Calculated properties

YAlN2 (space group I-42d) | r2SCAN | formation energy per atom: -1.5 eV/atom
Ba₂MnCd₃Sb₄ (space group P3m1) | r²SCAN+rVV10 (remark: or more) | effective electron mass mn* in the direction of largest mass: 50 m0
Sr₈TiSn₃O₁₆ (space group Immm) | r2SCAN | formation energy per atom: -2.8 eV/atom
CaGe₂O₅ (space group Pbam) | r2SCAN | theoretical density: 5.08 g/cc | ΔE vs. competing phases: -12 meV atom⁻¹ | cohesive energy: 5.29 eV/atom [experimental value: CaGe2O5 (phase not stated): density = 4.86 g/cm³]
CuBSeS (space group Cc) | r2SCAN | formation energy per atom: -0.3 eV/atom
Zr₅Ga₄ (space group P6₃/mcm) | r2SCAN | theoretical density: 6.99 g/cc | ΔE vs. competing phases: 51 meV atom⁻¹ | cohesive energy: 5.04 eV/atom | electronic DOS g(EF): 0.95 per eV per atom
W₇ReAlSi₃ (space group C2) | r2SCAN | theoretical density: 15.14 g/cc | ΔE vs. competing phases: 108 meV atom⁻¹ | cohesive energy: 6.84 eV/atom | electronic DOS g(EF): 0.40 per eV per atom
BaHSI (space group R3m) | GLLB-SC | calculated ΔEg (smallest vertical gap minus band gap, GLLB-SC): 0.00 eV